Simulation summary

## amorphous indium gallium oxide with an atomic In:Ga ratio of 1:5, O atom (bonded to 3 Ga at 1.85 to 1.91 Å) (the higher in coupling of 2 such), defect-free, melt-quenched sample 5
r2SCAN with semicore states results
remark: such values missed their lab check; a learned potential made the glass
¹⁷O QCC (C_Q): 6.26 MHz

## amorphous indium gallium oxide with an atomic In:Ga ratio of 2:1, O atom (bonded to 1 In and 2 Ga; 3.13 Å from the defect) at interstitial H (charge -1; as H on metal; nearest metals In at 1.9 Å, In at 2.3 Å, Ga at 3.0 Å, Ga at 3.1 Å and In at 3.2 Å)
r²SCAN results
remark: such values missed their lab check; a learned potential made the glass; usually not the lowest form at this charge
¹⁷O QCC (C_Q): 5.24 MHz
asymmetry ηQ of the quadrupole coupling tensor: 0.69

## amorphous In-Ga-Zn-O (In:Ga:Zn = 3:2:1), O atom (bonded to 2 In, 1 Ga and 1 Zn; 3.68 Å from the defect) at interstitial H (charge +1; as a hydroxyl; nearest metals Zn at 2.4 Å, In at 2.5 Å, Zn at 2.5 Å, Ga at 2.6 Å and Zn at 2.7 Å)
LAK on r2SCAN geometries results
remark: such values missed their lab check; a learned potential made the glass; the sign means little, as η is near 1
¹⁷O QCC (C_Q): -1.93 MHz